{"compound": "tetragonal RhGeO4", "space_group": "I41md, tetragonal", "method": "r2SCAN meta-GGA", "intensity reflection coefficient at 450 nm [%]": 20, "intensity reflection coefficient at 550 nm [%]": 21, "intensity reflection coefficient at 633 nm [%]": 20, "intensity reflection coefficient at 650 nm [%]": 19}
{"compound": "orthorhombic Y5NbRu6", "space_group": "Immm, orthorhombic", "method": "r2SCAN meta-GGA", "intensity reflection coefficient at 450 nm [%]": 43, "intensity reflection coefficient at 550 nm [%]": 47, "intensity reflection coefficient at 633 nm [%]": 50, "intensity reflection coefficient at 650 nm [%]": 50}
{"compound": "monoclinic V4W5Mo2", "space_group": "C2/m, monoclinic", "method": "r2SCAN meta-GGA", "intensity reflection coefficient at 450 nm [%]": 56, "intensity reflection coefficient at 550 nm [%]": 56, "intensity reflection coefficient at 633 nm [%]": 58, "intensity reflection coefficient at 650 nm [%]": 59}
{"compound": "Mg2Pt2Zn3", "space_group": "C2/m", "method": "r2SCAN meta-GGA", "intensity reflection coefficient at 450 nm [%]": 54, "intensity reflection coefficient at 550 nm [%]": 55, "intensity reflection coefficient at 633 nm [%]": 57, "intensity reflection coefficient at 650 nm [%]": 58}
{"compound": "Zn13Al3", "space_group": "Amm2", "method": "r2SCAN meta-GGA", "intensity reflection coefficient at 450 nm [%]": 87, "intensity reflection coefficient at 550 nm [%]": 87, "intensity reflection coefficient at 633 nm [%]": 85, "intensity reflection coefficient at 650 nm [%]": 85}
{"compound": "hexagonal YScRu", "space_group": "P-62m, hexagonal", "method": "r2SCAN meta-GGA", "intensity reflection coefficient at 450 nm [%]": 58, "intensity reflection coefficient at 550 nm [%]": 58, "intensity reflection coefficient at 633 nm [%]": 55, "intensity reflection coefficient at 650 nm [%]": 56}
{"compound": "orthorhombic CaRhSn", "space_group": "Pnma, orthorhombic", "method": "r2SCAN meta-GGA", "intensity reflection coefficient at 450 nm [%]": 45, "intensity reflection coefficient at 550 nm [%]": 50, "intensity reflection coefficient at 633 nm [%]": 60, "intensity reflection coefficient at 650 nm [%]": 61}
{"compound": "tetragonal Ti2NbPd", "space_group": "P4/mmm, tetragonal", "method": "r2SCAN meta-GGA", "intensity reflection coefficient at 450 nm [%]": 53, "intensity reflection coefficient at 550 nm [%]": 68, "intensity reflection coefficient at 633 nm [%]": 68, "intensity reflection coefficient at 650 nm [%]": 68}
{"compound": "tetragonal Sr2Au4AlGe3", "space_group": "P-4m2, tetragonal", "method": "r2SCAN meta-GGA", "intensity reflection coefficient at 450 nm [%]": 49, "intensity reflection coefficient at 550 nm [%]": 50, "intensity reflection coefficient at 633 nm [%]": 54, "intensity reflection coefficient at 650 nm [%]": 56}
{"compound": "Ba2Mg4InSi3", "space_group": "P-4m2", "method": "r2SCAN meta-GGA", "intensity reflection coefficient at 450 nm [%]": 49, "intensity reflection coefficient at 550 nm [%]": 44, "intensity reflection coefficient at 633 nm [%]": 39, "intensity reflection coefficient at 650 nm [%]": 39}
{"compound": "tetragonal Fe3Ir", "space_group": "P4/mmm, tetragonal", "method": "r2SCAN meta-GGA", "intensity reflection coefficient at 450 nm [%]": 53, "intensity reflection coefficient at 550 nm [%]": 55, "intensity reflection coefficient at 633 nm [%]": 54, "intensity reflection coefficient at 650 nm [%]": 55}
{"compound": "HfZr2Rh", "space_group": "Cmcm", "method": "r2SCAN meta-GGA", "intensity reflection coefficient at 450 nm [%]": 54, "intensity reflection coefficient at 550 nm [%]": 59, "intensity reflection coefficient at 633 nm [%]": 61, "intensity reflection coefficient at 650 nm [%]": 61}
{"compound": "tetragonal Ca2Zn4GeSi3", "space_group": "P-4m2, tetragonal", "method": "r2SCAN meta-GGA", "intensity reflection coefficient at 450 nm [%]": 56, "intensity reflection coefficient at 550 nm [%]": 49, "intensity reflection coefficient at 633 nm [%]": 46, "intensity reflection coefficient at 650 nm [%]": 46}
{"compound": "rhombohedral Sr4Ag2In", "space_group": "R-3m, rhombohedral", "method": "r2SCAN meta-GGA", "intensity reflection coefficient at 450 nm [%]": 44, "intensity reflection coefficient at 550 nm [%]": 57, "intensity reflection coefficient at 633 nm [%]": 69, "intensity reflection coefficient at 650 nm [%]": 70}
{"compound": "orthorhombic Sc2HfIr3Ge3", "space_group": "Amm2, orthorhombic", "method": "r2SCAN meta-GGA", "intensity reflection coefficient at 450 nm [%]": 43, "intensity reflection coefficient at 550 nm [%]": 43, "intensity reflection coefficient at 633 nm [%]": 50, "intensity reflection coefficient at 650 nm [%]": 50}
{"compound": "Ba3Pd2Sb3", "space_group": "Cmcm", "method": "r²SCAN+rVV10", "intensity reflection coefficient at 450 nm [%]": 36, "intensity reflection coefficient at 550 nm [%]": 31, "intensity reflection coefficient at 633 nm [%]": 31, "intensity reflection coefficient at 650 nm [%]": 30}
{"compound": "rhombohedral ScPuSe2", "space_group": "R-3m, rhombohedral", "method": "r2SCAN meta-GGA", "intensity reflection coefficient at 450 nm [%]": 17, "intensity reflection coefficient at 550 nm [%]": 47, "intensity reflection coefficient at 633 nm [%]": 57, "intensity reflection coefficient at 650 nm [%]": 58}
{"compound": "Tl2Pb7", "space_group": "P-31m", "method": "r2SCAN meta-GGA", "intensity reflection coefficient at 450 nm [%]": 72, "intensity reflection coefficient at 550 nm [%]": 71, "intensity reflection coefficient at 633 nm [%]": 69, "intensity reflection coefficient at 650 nm [%]": 69}
{"compound": "Sc2IrGa5", "space_group": "I4/mmm", "method": "r2SCAN meta-GGA", "intensity reflection coefficient at 450 nm [%]": 59, "intensity reflection coefficient at 550 nm [%]": 57, "intensity reflection coefficient at 633 nm [%]": 58, "intensity reflection coefficient at 650 nm [%]": 58}
{"compound": "orthorhombic Ta3Rh5", "space_group": "Cmmm, orthorhombic", "method": "r2SCAN meta-GGA", "intensity reflection coefficient at 450 nm [%]": 55, "intensity reflection coefficient at 550 nm [%]": 54, "intensity reflection coefficient at 633 nm [%]": 55, "intensity reflection coefficient at 650 nm [%]": 55}
{"compound": "monoclinic Ca3Ni4Ga2", "space_group": "C2/m, monoclinic", "method": "r2SCAN meta-GGA", "intensity reflection coefficient at 450 nm [%]": 52, "intensity reflection coefficient at 550 nm [%]": 53, "intensity reflection coefficient at 633 nm [%]": 57, "intensity reflection coefficient at 650 nm [%]": 57}
{"compound": "tetragonal Ru2TaAl", "space_group": "P4/mmm, tetragonal", "method": "r2SCAN meta-GGA", "intensity reflection coefficient at 450 nm [%]": 55, "intensity reflection coefficient at 550 nm [%]": 51, "intensity reflection coefficient at 633 nm [%]": 48, "intensity reflection coefficient at 650 nm [%]": 48}
{"compound": "LaZr8", "space_group": "I4/mmm", "method": "r2SCAN meta-GGA", "intensity reflection coefficient at 450 nm [%]": 57, "intensity reflection coefficient at 550 nm [%]": 60, "intensity reflection coefficient at 633 nm [%]": 63, "intensity reflection coefficient at 650 nm [%]": 64}
{"compound": "NiPtCuIn", "space_group": "F-43m", "method": "r2SCAN meta-GGA", "intensity reflection coefficient at 450 nm [%]": 51, "intensity reflection coefficient at 550 nm [%]": 59, "intensity reflection coefficient at 633 nm [%]": 59, "intensity reflection coefficient at 650 nm [%]": 59}
{"compound": "hexagonal LaPdSb", "space_group": "P63mc, hexagonal", "method": "r²SCAN+rVV10", "intensity reflection coefficient at 450 nm [%]": 41, "intensity reflection coefficient at 550 nm [%]": 47, "intensity reflection coefficient at 633 nm [%]": 54, "intensity reflection coefficient at 650 nm [%]": 55}
{"compound": "Y6Rh5Pt", "space_group": "Cmmm", "method": "r2SCAN meta-GGA", "intensity reflection coefficient at 450 nm [%]": 32, "intensity reflection coefficient at 550 nm [%]": 45, "intensity reflection coefficient at 633 nm [%]": 57, "intensity reflection coefficient at 650 nm [%]": 60}
{"compound": "monoclinic Mg2Pd3Au4", "space_group": "C2/m, monoclinic", "method": "r2SCAN meta-GGA", "intensity reflection coefficient at 450 nm [%]": 52, "intensity reflection coefficient at 550 nm [%]": 56, "intensity reflection coefficient at 633 nm [%]": 61, "intensity reflection coefficient at 650 nm [%]": 62}
{"compound": "cubic TaCo2Zn", "space_group": "Fm-3m, cubic", "method": "r2SCAN meta-GGA", "intensity reflection coefficient at 450 nm [%]": 54, "intensity reflection coefficient at 550 nm [%]": 52, "intensity reflection coefficient at 633 nm [%]": 50, "intensity reflection coefficient at 650 nm [%]": 50}
{"compound": "Ca2TiRh5Si2", "space_group": "P4/mbm", "method": "r2SCAN meta-GGA", "intensity reflection coefficient at 450 nm [%]": 45, "intensity reflection coefficient at 550 nm [%]": 46, "intensity reflection coefficient at 633 nm [%]": 48, "intensity reflection coefficient at 650 nm [%]": 49}
{"compound": "monoclinic Pd3AgAu4", "space_group": "C2/m, monoclinic", "method": "r2SCAN meta-GGA", "intensity reflection coefficient at 450 nm [%]": 53, "intensity reflection coefficient at 550 nm [%]": 58, "intensity reflection coefficient at 633 nm [%]": 61, "intensity reflection coefficient at 650 nm [%]": 62}
{"compound": "Mo5Ge3", "space_group": "I4/mcm", "method": "r2SCAN meta-GGA", "intensity reflection coefficient at 450 nm [%]": 56, "intensity reflection coefficient at 550 nm [%]": 56, "intensity reflection coefficient at 633 nm [%]": 56, "intensity reflection coefficient at 650 nm [%]": 56}
{"compound": "tetragonal VFe9Al2", "space_group": "P4/mmm, tetragonal", "method": "r2SCAN meta-GGA", "intensity reflection coefficient at 450 nm [%]": 58, "intensity reflection coefficient at 550 nm [%]": 61, "intensity reflection coefficient at 633 nm [%]": 63, "intensity reflection coefficient at 650 nm [%]": 64}